PET-OMat-S (machine-learned potential) predicts that N2VW (Pmm2, #25) has a volume of 10 Å³/atom.